First-principles data

DD-PBE0 on HSE06 geometries run on monoclinic ZrO2, Al–Ta defect pair (Al(Zr)–Ta(Zr)), charge -1, spin 1/2, about C1 symmetry, nucleus: Zr with 7 O at 2.04 to 2.28 Å, 3.4 Å from the atom with the most spin (remark: hardly checked against measurements for such a metal; the isotropic part is numerically unsure by about 3 MHz; the isotropic part lacks core polarization) finished: isotropic ⁹¹Zr HFCC = -12.9 MHz
DD-PBE0 on HSE06 geometries run on ordered Hf0.5Zr0.5O2 (Pc, #7), La substitutional on Zr, polar orthorhombic phase, Hf and Zr in alternate (001) planes, charge +1, spin 1, about C1 symmetry, nucleus: Zr with 7 O at 2.02 to 2.28 Å, 7.23 Å from the atom with the most spin (remark: a lower, rearranged state exists; the defect's images may have set the spin's place; the isotropic part is numerically unsure by about 3 MHz; the isotropic part lacks core polarization) finished: isotropic ⁹¹Zr HFCC = 7.43 MHz